First-principles data

tricarbonyl(1,3-cyclohexadiene)ruthenium adsorbed on TiN(111), with a full layer of NH in the places of the next N, coverage 1.08 per nm², intact; r2SCAN+rVV10 (remark: an idealized termination); shortest nonbonded O···H distance between adsorbate O and surface H 2.32 Å
amorphous In-Ga-Zn-O (In:Ga:Zn = 5:1:3), O atom (bonded to 3 In; 2.97 Å from the defect) at an O vacancy holding two H (charge 0; as two H on metals; the missing O was bonded to 3 In and 1 Zn; nearest metals In at 1.9 Å, In at 2.5 Å, In at 2.5 Å, Zn at 2.6 Å and In at 3.6 Å); DFT-r2SCAN (remark: such values missed their lab check; a learned potential made the glass); ¹⁷O quadrupole coupling constant (C_Q) 4.75 MHz; η (EFG) 0.69
Ga dangling bond (backed by three N) with added Cl near the interface of Al2O3 on Al0.25Ga0.75N(0001), 0.8 Å into the Al0.25Ga0.75N from interface 1, the Ga face, (0001), of Al0.25Ga0.75N against Al2O3; DFT-HSE06 (remark: one site in one model; the site was built around H, so may be tight; a lower structure may be missing; the passivant also bonds to other atoms; not checked against measurements); binding energy with respect to free atomic chlorine (positive if favorable) for a Fermi level at the Al0.25Ga0.75N valence band edge 0.22 eV
isolated neutral Ag–Tl atom pair, lowest electronic state found, classical scattering by the repulsive part of the potential, by centre-of-mass energy; scalar-relativistic CCSD(T) (remark: not checked against measurements); momentum transfer cross-section σmt at a collision energy of 100 eV 5.83 Å²; momentum transfer cross-section σmt at a collision energy of 300 eV 3.82 Å²
one Pd atom on free-standing monolayer 1H-TaS2 with one S vacancy in the upper face, where it lands from below; rev-vdW-DF2; Bader partial charge of palladium -0.14 e; local magnetic moment on the Pd atom from Hirshfeld partitioning 0.00 μ_B; total spin moment M_tot 0 μ_B; minimum Pd–S distance 2.45 Å; minimum Pd–Ta distance 2.71 Å
insertion channel of the gas-phase SiCl2 + ZrF4 reaction leading to Zr(SiCl2F)F3; ωB97M-V//ωB97X-D3(BJ) (remark: this method missed its lab check on transition metals' reaction enthalpies); ΔHr(T = 298 K) -50.5 kJ mol⁻¹; ΔG of reaction at 100 °C and 1 bar 5.0 kJ mol⁻¹; ΔG of reaction at 200 °C and 1 bar 20.8 kJ mol⁻¹; ΔG of reaction at 300 °C and 1 bar 36.6 kJ mol⁻¹; ΔG of reaction at 400 °C and 1 bar 52.3 kJ mol⁻¹
gaseous AsMe2, name: dimethylarsenic; r2SCAN-D4//ωB97X-D3(BJ) (remark: not checked against measurements); IP_vert 8.09 eV; vertical EA 0.47 eV; EA_ad 0.57 eV; E(neutral) − E(anion) at the anion's equilibrium geometry 0.57 eV
Si-I, substitutional Sn adjacent to substitutional S, net spin 0 μB at charge +2 and 1 μB at charge +1; DFT-HSE06; mass-weighted lattice relaxation ΔQ between the +2 and +1 charge states 0.69 amu^½ Å; maximum displacement of any atom between the q = +2 and q = +1 geometries 0.04 Å
gaseous MoH2F4, name: tetrafluorodihydridomolybdenum; B2GP-PLYP-D3(BJ)//ωB97X-D3(BJ) (remark: not checked against measurements); IP_vert 11.84 eV; AIE (cation rearranges) 8.23 eV; vertical EA 2.72 eV; EA_ad 3.33 eV; E(neutral) − E(anion) at the anion's equilibrium geometry 3.78 eV
a shorted capacitor of polar (Pca21) Hf0.5Zr0.5O2 (001) between W(110) electrodes, 8 cation planes thick, ordered alloy, bcc W strained to fit the film, abrupt single-domain model, polarization counted from cubic fluorite, with 1/2 O removed and 1/2 F added for each outermost cation at its top interface, polarized toward the top interface; PBEsol on r2SCAN+rVV10 geometries (remark: the same calculation in HSE06 missed its lab check); electron barrier height for polarization directed away from the interface 1.39 eV; n-type Schottky barrier with polarisation pointing towards the interface 1.47 eV; EF − EV at the interface that the polarisation points away from 2.66 eV; hole SBH at the interface on the head side of the polarization vector 2.58 eV
hydrogenated amorphous silicon carbon nitride (SiCN:H) with 39 at.% H (model composition Si36N22C28H54), reaction Si-H + CH3OH → Si-OCH3 + H2 of one molecule with one Si-H bond, at one 1.5 Å bond picked for a low transition state, with the attacked Si bonded to 2 H, 1 N and 1 C, and the leaving H to 1 Si; r2SCAN on r2SCAN+rVV10 geometries (remark: the same calculation in r2SCAN+rVV10 missed its lab check on reaction energies; the glass is a bond-switching model); reaction energy (relative to the gas-phase molecule and pristine glass, by-product in the gas phase, negative if exothermic) -0.88 eV
CH2NC(CH3)NC* → CH3CNCH2* + CN* over Ni-terminated δ-Ni2Si (100) (b < a < c); rev-vdW-DF2; N-C bond length in the transition state (breaking bond) 2.07 Å; magnitude of the imaginary frequency at the transition state in the rigid-slab approximation 312 cm-1; net Bader charge of the adsorbate at the transition state -0.63 e; zero-point energy contribution to the forward activation barrier -0.07 eV